Within hybrid DFT (HSE06), the strontium gallium tin silicide Sr$_{3}$Ga$_{2}$SnSi in #44 (+2.25% shear strain between [001] and [100]) is found to have a calculated band-gap energy of 0.00 eV.
Within DFT (r2SCAN), HfTa$_{3}$CN$_{3}$ in #156 is found to have a calculated band-gap energy of 0.00 eV.
Mg5PdAl in P4/mmm (on the lattice of Mg5PdIn) was studied in SG4, where its calculated band-gap energy equals 0.00 eV.
CdZnSnSe4 in I-4 (+2% biaxial strain in the (001) plane, other dimensions held) was studied in hybrid DFT (HSE06), where its calculated band-gap energy equals 1.75 eV.